DFT results

Task: estimate the r2SCAN+rVV10 result for monoclinic Sc₆SnSb₅ [C2/m, no. 12].
Answer: CIELAB lightness L* 71, CIELAB a* 1, CIELAB b* -1 and chroma C* 1

Q: What does r2SCAN+rVV10 give for tetragonal Ca₄BiAsN [I4mm, no. 107]?
A: The CIELAB lightness L* is 45, the CIELAB a* is -4, the CIELAB b* is -18 and the chroma C* is 19.

Q: What does r²SCAN give for trigonal Sc₁₀Ge₆C [P3̄1m, no. 162]?
A: The CIELAB lightness L* is 74, the CIELAB a* is -1, the CIELAB b* is 0.00 and the chroma C* is 2.

Q: What does r2SCAN+rVV10 give for trigonal Ti₂TaSe₆ [P3̄1m, no. 162]?
A: The CIELAB lightness L* is 66, the CIELAB a* is 7, the CIELAB b* is 17 and the chroma C* is 18.

Q: What does r²SCAN give for orthorhombic Mg₂AgZn₃ [Fmmm, no. 69]?
A: The CIELAB lightness L* is 89, the CIELAB a* is -2, the CIELAB b* is -4 and the chroma C* is 4.

Q: What does r²SCAN give for trigonal Rh₂Ir [P3̄m1, no. 164]?
A: The CIELAB lightness L* is 92, the CIELAB a* is -1, the CIELAB b* is 3 and the chroma C* is 3.

Q: What does r²SCAN give for tetragonal CaRh₄In₆ [I4̄2m, no. 121]?
A: The CIELAB lightness L* is 79, the CIELAB a* is -1, the CIELAB b* is 10 and the chroma C* is 10.

Q: What does r²SCAN give for Ca3Zn4Al2 [C2/m]?
A: The CIELAB lightness L* is 84, the CIELAB a* is -1, the CIELAB b* is 6 and the chroma C* is 6.

Task: estimate the r²SCAN result for Pd2AuZn9 [P4/mmm].
Answer: CIELAB lightness L* 87, CIELAB a* 0.00, CIELAB b* 3 and chroma C* 3

Q: What does r²SCAN give for orthorhombic BaMg₂Ni [Cmcm, no. 63]?
A: The CIELAB lightness L* is 81, the CIELAB a* is 0.00, the CIELAB b* is -2 and the chroma C* is 2.

Task: estimate the r²SCAN result for tetragonal SrCuAl₂Si [I4mm, no. 107].
Answer: CIELAB lightness L* 76, CIELAB a* -6, CIELAB b* -6 and chroma C* 9

Q: What does r2SCAN+rVV10 give for tetragonal InSn₂Bi [I4̄2d, no. 122]?
A: The CIELAB lightness L* is 73, the CIELAB a* is 0.00, the CIELAB b* is -1 and the chroma C* is 1.

Task: estimate the r²SCAN result for monoclinic Ca₄Cu₂Zn₃ [C2/m, no. 12].
Answer: CIELAB lightness L* 86, CIELAB a* 3, CIELAB b* 5 and chroma C* 6

Q: What does r²SCAN give for cubic FeIrAl₂ [Fm3̄m, no. 225]?
A: The CIELAB lightness L* is 77, the CIELAB a* is 0.00, the CIELAB b* is 9 and the chroma C* is 9.

Task: estimate the r²SCAN result for SrPd3AgIn [P-6m2].
Answer: CIELAB lightness L* 83, CIELAB a* -2, CIELAB b* 4 and chroma C* 4

Q: What does r²SCAN give for tetragonal FeCoRh₄Ga₂ [P4/mmm, no. 123]?
A: The CIELAB lightness L* is 78, the CIELAB a* is 0.00, the CIELAB b* is -1 and the chroma C* is 1.